Relaxed structures from a DFT study of Ga on Si's site next to S on O's site in SiO2 (P3221)

They can include metastable forms and reference structures, such as a clean host or a free molecule. Learned potentials proposed many of the starting structures, and made any amorphous part.

A periodic cell (GaO95SSi47, net moment 1 μB), relaxed in r2SCAN:
144
Lattice="-12.2978 4.2601 0 -2.4596 -12.7802 0 7.3787 4.2601 10.8319" pbc="T T T"
Si -13.418 -6.243 0.03
Si -11.03 -2.002 0.036
Si -8.563 2.241 0.015
O -4.632 -10.28 0.59
O -2.179 -5.933 0.644
O -4.633 -1.797 0.618
O -12.011 2.618 0.573
O -11.964 -6.052 0.708
O -7.112 -6.005 0.693
O -9.569 -1.777 0.683
O -7.113 2.45 0.682
O -9.527 -7.018 0.982
O -4.627 -6.74 1.142
O -7.087 -2.557 1.135
O -2.159 -2.457 1.12
O -4.626 1.774 1.123
O -2.168 -10.985 1.163
O -12.043 -2.479 1.21
O -9.598 1.757 1.156
Si -10.926 -6.748 1.724
Si -11.074 2.017 1.746
Si -3.647 -10.774 1.77
Si -6.071 -6.517 1.818
Si -1.22 -6.465 1.83
Si -8.521 -2.279 1.8
Si -3.612 -2.257 1.786
Si -6.068 1.972 1.815
O -11.549 -8.093 2.345
O 0.585 -3.621 2.272
O -6.573 -7.914 2.448
O -1.794 -7.856 2.419
O -9.046 -3.681 2.43
O -4.11 -3.647 2.441
O -1.695 0.619 2.418
O -6.541 0.575 2.47
O -3.629 -9.653 2.936
O -3.564 -1.131 2.946
O -10.628 -5.751 2.957
O -5.979 -5.411 2.992
O -1.141 -5.381 3.029
O -8.42 -1.188 2.978
O 1.296 -1.21 2.991
O -5.982 3.098 2.976
Si -9.868 -4.478 3.545
Si -7.505 -8.535 3.612
Si -2.686 -8.526 3.591
Si -5.027 -4.266 3.621
Si -0.257 -4.123 3.565
Si -7.484 -0.043 3.633
Si -2.643 0.026 3.589
Si -10.015 4.18 3.577
S 0.781 -7.529 4.133
O -1.248 -2.963 4.116
O -8.438 -7.381 4.25
O -8.426 1.115 4.234
O 1.392 1.115 4.194
O -3.594 1.18 4.194
O -3.599 -7.403 4.293
O -5.968 -3.132 4.274
O -1.733 -9.195 4.716
O -9.055 3.608 4.741
O -8.971 -4.878 4.808
O -4.083 -4.881 4.78
O 0.742 -4.446 4.763
O -6.559 -0.649 4.809
O -1.736 -0.528 4.811
O -4.121 3.658 4.799
Si -8.493 -6.298 5.445
Si -3.577 -6.263 5.44
Si -1.191 -1.942 5.373
Si -8.522 2.232 5.394
Si 1.282 2.219 5.369
Si -3.617 2.251 5.405
Si -6.007 -2.021 5.45
Ga 1.388 -5.854 5.623
O -2.091 -6.068 6.032
O -4.528 -1.75 6.032
O 0.293 -1.74 5.98
O -9.193 -1.565 6.036
O -2.149 2.443 6.04
O 2.75 2.5 5.989
O -7.043 -6.068 6.09
O -7.075 2.491 6.057
O 2.757 -2.516 6.544
O -4.56 -6.722 6.639
O -2.11 -2.49 6.59
O -4.611 1.747 6.574
O 0.304 1.716 6.555
O -7.089 6.005 6.564
O -6.908 -2.552 6.685
O 0.368 -6.712 6.844
Si 1.28 -2.284 7.14
Si -3.572 -2.262 7.23
Si -8.4 -2.242 7.245
Si -6.067 1.996 7.219
Si -1.152 1.964 7.217
Si 3.737 2.003 7.176
Si -6.03 -6.523 7.264
Si -1.155 -6.509 7.285
O 0.785 -3.709 7.739
O -9.077 -3.615 7.78
O 3.193 0.622 7.805
O -1.717 -7.891 7.896
O -4.111 -3.643 7.865
O -6.575 0.615 7.875
O -1.669 0.602 7.911
O -4.075 4.866 7.903
O 1.346 -1.184 8.332
O 3.802 3.138 8.32
O -6.005 -5.384 8.408
O -1.207 -5.343 8.418
O -3.537 -1.155 8.411
O -5.993 3.129 8.37
O -1.097 3.098 8.366
O 3.961 -5.491 8.514
Si 2.279 -8.484 8.944
Si -5.05 -4.245 9.036
Si -0.152 -4.247 8.951
Si 2.271 -0.023 8.967
Si -0.186 4.245 9.039
Si -5.061 4.265 9.034
Si -7.457 -0.009 9.077
Si -2.625 0 9.068
O -0.974 -2.987 9.516
O 1.341 -7.361 9.618
O 1.339 1.119 9.626
O -5.999 5.427 9.64
O -5.967 -3.091 9.69
O 3.875 -3.134 9.693
O -3.577 1.14 9.701
O -1.136 5.369 9.694
O 0.766 -4.858 10.136
O 3.218 -0.629 10.127
O 5.667 3.673 10.112
O -4.117 -4.881 10.194
O -6.48 -0.559 10.244
O -4.163 3.64 10.222
O 0.747 3.614 10.199
O -1.729 -0.609 10.274
Si 1.285 -6.246 10.781
Si -1.138 -2.02 10.787
Si 3.759 -1.98 10.814
Si 1.291 2.225 10.805
Si 6.208 2.314 10.777
